Simulation summary

Sn₃Ti₅ (space group P6₃/mcm, hexagonal), neutral titanium vacancy defect (15-fold site), 32-atom host supercell
functional: DFT (PBEsol)
density of states within about 0.4 eV of the Fermi energy: 0.922 states/eV per atom

Fe2Ni (space group Immm)
functional: DFT (PBEsol)
density of states within about 0.4 eV of the Fermi energy: 1.011 states/eV per atom
spin polarisation near the Fermi level: -35.97 %
highest spin moment of any atom: 2.553 μB

Co₃Ti₃Ge₂Si (space group P-6, hexagonal)
functional: DFT (PBE)
density of states within about 0.4 eV of the Fermi energy: 0.749 states/eV per atom

A15 AlNb₃
functional: LAK
density of states within about 0.4 eV of the Fermi energy: 1.170 states/eV per atom